Calculated properties

WC gives Pb2Mg2Cs4AsP3 [Fmm2] (remark: doubtful: it includes the strain energy of another functional's geometry) a formation energy referenced to the P-4m2 phases of Cs2MgPbP2 and Cs2MgPbAs2 of 1.683 meV atom⁻¹.